DFT results

Q: What does SevenNet-l3i5 (machine-learned potential) give for WCrSi4C6 [P3m1] (+2.4% biaxial strain in the (0001) plane)?
A: The energy relative to the unstrained cell is 14.05 meV/atom and the mean in-plane stress, positive in tension is 8.285 GPa.

Task: estimate the AM05 result for Au$_3$Mg [#139] (-1% [001] uniaxial strain).
Answer: density of states within about 0.2 eV of the Fermi level 0.295 states/eV per atom and mean Fermi velocity 11.64 10⁵ m/s